{"formula": "MnHg", "sg": "#221", "xc": "r²SCAN", "density of states within about 0.4 eV of the Fermi level [states/eV per atom]": 0.430, "largest spin moment on one atom [μB]": 3.965, "lab value": "ordered moment 3.9 μB (for Mn, neutron diffraction)"}